Cs2PdTe2 [#71] by r2SCAN+rVV10 -> formation energy -0.98 eV per atom
Cr4NiGaS8 [#216], neutral sulfur on the chromium site, 28-atom cell, from the pure elements by optPBE-vdW (remark: doubtful: it includes the strain energy of another functional's geometry) -> ΔE_f 3.52 eV
magnesium aluminate [#63], arsenic substitutional on oxygen (next to 4 Al), 1 in 40 by vdW-DF-cx (remark: doubtful: it includes the strain energy of another functional's geometry) -> substitution energy E_sub 10.93 eV
Hf2WSi2 (100) surface [#127], 13.2 Å film by DFT (PBEsol) -> density of electronic states g(E) within roughly 0.2 eV on either side of the Fermi level 0.639 states/eV per atom
1T-NbS2 [P-3m1] by optB86b-vdW -> density of electronic states g(E) within roughly 0.4 eV on either side of the Fermi level 0.512 states/eV per atom
Au5Zn4Al [#123], silver substitutional on zinc (next to 1 Al, 8 Au and 5 Zn), 1 in 16 by DFT (PBEsol) -> density of electronic states g(E) within roughly 0.4 eV on either side of the Fermi level 0.231 states/eV per atom
LaPtAs (11-20) surface [#187], 10.8 Å film by N12 -> E_surf 1.16 J m-2
L12 Pt3Sn, lithium substitutional on tin, 1 in 8 by DFT (r2SCAN) -> a-axis lattice constant 4.004 angstrom, average distance from the impurity site to the 12 nearest atoms 2.786 angstrom, relative change in mean atomic volume -1.555 %
LaNbSi3 [#194], neutral interstitial niobium, 30-atom cell by SCAN+rVV10 -> density of electronic states g(E) within roughly 0.4 eV on either side of the Fermi level 0.394 states/eV per atom
ordered Hf0.8Zr0.2S2 [#164], neutral interstitial zirconium, 60-atom cell by r2SCAN+D3(BJ) -> maximum host-atom displacement 0.102 angstrom
Ir2Cu3Al5 [C2/m] by MACE-MPA-0 (machine-learned potential) -> Voigt–Reuss–Hill shear modulus 65.35 GPa, Young's modulus (Voigt–Reuss–Hill average) 166.4 GPa, Poisson's ratio from the Hill-averaged bulk and shear moduli 0.273, polycrystalline longitudinal sound velocity 5.107 km s⁻¹, polycrystalline transverse sound velocity 2.852 km s⁻¹, Debye temperature Θ_D from the average sound velocity 386.1 K
HfFeIrGa (110) surface [#216], 6.5 Å film by DFT (r2SCAN) -> WF 4.51 eV